| Compound | Functional | Remark | Result |
|---|---|---|---|
| CuSe2 deposited on H-terminated diamond(110) | r2SCAN meta-GGA | - | interfacial energy γ -0.76 J/m² |
| Pd4S(100)/CaNb2O6(100) junction | r²SCAN+rVV10 | - | shortest distance across the interface 2.15 Å; potential step due to the interface dipole 2.93 eV |
| TaC(100)/RbErS2(10-11) junction | r²SCAN+rVV10 | - | shortest distance across the interface 2.76 Å; potential step due to the interface dipole 1.81 eV |
| interface of In0.125Ga0.875As0.6875P0.3125 with Ge, coherently strained to (110)-oriented Ge | HSE06+SOC | - | valence band step from Ge to In0.125Ga0.875As0.6875P0.3125 -0.679 eV; computed band gap Eg of In0.125Ga0.875As0.6875P0.3125 1.434 eV; computed band gap Eg of Ge 0.716 eV |
| LaZn5(10-10)/AlInN2(010) [wurtzite (10-10)] junction | r²SCAN+rVV10 | this method failed a lab check: work of separation | work of separation 2.75 J/m² |
| Ti2AlN(0001)/Sb2S3(101) junction | r²SCAN+rVV10 | this method failed a lab check: work of separation | work of separation 3.51 J/m² |
| a-ZrO2 covered by largely disordered Zr3Y, with 2 interfacial O atoms per nm² | r2SCAN meta-GGA | a learned potential made the glass; this method failed its lab check | effective work function (EWF) 3.572 eV |
| largely disordered AlHf on amorphous ZrO2 with 4.5 O/nm² between them | r²SCAN with HSE06 band edges | a learned potential made the glass; doubtful | p-type SBH 4.322 eV |
| cubic ZnS(111)A/Er2O2Se(0001) junction | r²SCAN+rVV10 | - | work of separation 1.26 J/m²; shortest distance across the interface 2.05 Å; potential step due to the interface dipole 0.50 eV |
| WO3(001)/GaP(100) | r²SCAN+rVV10 with HSE06 band edges | - | valence band step from GaP to WO3 -1.52 eV; conduction band step from GaP to WO3 -2.07 eV |
| LiPd(0001)/Sb2Te3(0001) junction | r²SCAN+rVV10 | this method failed a lab check: work of separation | work of separation 1.19 J/m² |
| Fm-3m YSb(100) on F-43m InAs(100) | r²SCAN+rVV10 with HSE06 band edges | this method failed a lab check: a barrier's change between two metals on one substrate | n-type SBH -0.02 eV; p-type SBH 0.31 eV |